Computed values

| formula | space group | method | remark | result |
|---|---|---|---|---|
| trinickel silicide (100)/magnesium niobate (110) interface, lattice match 4 | - | r2SCAN+rVV10 | this method failed a lab check: work of separation | work of separation (WoS) 1.72 J m⁻² |
| junction between SiGe (Ge fraction 0.75) and SiGe (Ge fraction 0.46875), coherently strained to (110)-oriented Ge | - | HSE06 + SOC | - | conduction band offset (second layer relative to the first layer) -0.126 eV; valence band offset (first layer relative to the second layer) 0.173 eV; theoretical E_g(first layer) 0.836 eV; theoretical E_g(second layer) 0.884 eV |
| YAg(100)/Gd3GaO6(110) stack | - | r2SCAN+rVV10 with HSE06 band edges | this method failed a lab check: a barrier's change between two metals on one substrate; 4f levels left out | n-type barrier height 1.12 eV; p-type barrier height 4.21 eV |
| BaMg2P2(0001) covered by barium zincate (0001) | - | r2SCAN+rVV10 with HSE06 band edges | - | valence band offset (film relative to the substrate) -1.78 eV; conduction band offset (film relative to the substrate) 0.447 eV |
| FeCo2Sn3 | Pmma | r²SCAN | - | enthalpy of formation 0.07 eV/atom |
| Pmmn Cu3Ge(100) on Pm-3m Cu3Au(111) | - | r2SCAN+rVV10 | - | work of separation (WoS) 2.93 J m⁻²; shortest interatomic distance across the interface 2.53 Å; contact potential difference -0.124 eV |
| Ti3AlC4 | Pm-3m | r²SCAN | - | modulus of elasticity in shear 155 GPa; modulus of elasticity 384 GPa |
| Sr on Ge(001) | - | r2SCAN with HSE06 band edges | - | n-type barrier height 0.107 eV; p-type barrier height 0.546 eV |
| Ba2OTe(001) covered by hafnium trisulfide (001) | - | r2SCAN+rVV10 with HSE06 band edges | - | valence band offset (film relative to the substrate) -1.68 eV; conduction band offset (film relative to the substrate) -2.16 eV |
| tantalum(110)/monolayer molybdenum ditelluride | - | r2SCAN+rVV10 | - | work of separation without relaxation 1.58 J m⁻²; monolayer–substrate separation 2.60 Å; work function Φ of the contact 4.94 eV; vacuum level (VL) shift due to the added sheet -0.638 eV |
| Sb2Te2Se(0001)/thulium oxysulfide (0001) interface | - | r2SCAN+rVV10 | - | work of separation (WoS) 0.323 J m⁻²; shortest interatomic distance across the interface 3.29 Å; interface dipole potential -0.0675 eV |
| Zn3Al2S6 | R3 | G₀W₀@r2SCAN (with r2SCAN's spin-orbit coupling added) | - | theoretical spin-orbit-corrected G0W0 minimum direct gap 4.28 eV; lowest direct bandgap relative to the fundamental bandgap (one-shot GW with spin-orbit interaction) 0.00 eV |